r2SCAN meta-GGA run on Ca3Zr4As3 (C2/m, #12) finished: theoretical density = 5.02 g/cc, decomposition energy (negative if stable) = 151 meV/atom, atomisation energy per atom = 4.64 eV atom⁻¹, density of states at the Fermi level = 0.23 per eV per atom
r²SCAN+U run on Ni3NbO6 (P21/c, #14) finished: theoretical density = 5.78 g/cc, decomposition energy (negative if stable) = 69 meV/atom
r²SCAN+rVV10 run on InNbTe3 (P3) finished: theoretical density = 6.25 g/cc, decomposition energy (negative if stable) = 91 meV/atom, atomisation energy per atom = 3.80 eV atom⁻¹, density of states at the Fermi level = 0.34 per eV per atom
r2SCAN meta-GGA run on In7Si2 (P21/c, #14) finished: theoretical density = 6.15 g/cc, atomisation energy per atom = 2.89 eV atom⁻¹, density of states at the Fermi level = 0.33 per eV per atom
r2SCAN meta-GGA run on V13O16 (C2, #5) finished: theoretical density = 5.17 g/cc, decomposition energy (negative if stable) = 41 meV/atom, atomisation energy per atom = 6.10 eV atom⁻¹
r²SCAN+rVV10 run on ScAlNb2Te6 (Pmn21, #31) finished: theoretical density = 6.23 g/cc, atomisation energy per atom = 4.40 eV atom⁻¹, density of states at the Fermi level = 0.261 per eV per atom
r²SCAN+rVV10 run on CoIr2S5 (P-1, #2) finished: theoretical density = 8.01 g/cc, decomposition energy (negative if stable) = 73 meV/atom, atomisation energy per atom = 4.91 eV atom⁻¹, density of states at the Fermi level = 0.25 per eV per atom
r²SCAN+U run on MnGeO4 (I41md, #109) finished: theoretical density = 5.70 g/cc, decomposition energy (negative if stable) = 1 meV/atom